First-principles data

1. FeNi9Pd2 [P4/mmm]: r2SCAN+rVV10 total magnetic moment per atom 0.86 μB per atom
2. bismuthinite (Bi2S3), -1% uniaxial strain parallel to [001]: rev-vdW-DF2 calculated bandgap energy 1.21 eV [measured: unstrained Bi2S3 (Pnma): band gap 1.3 eV (direct)]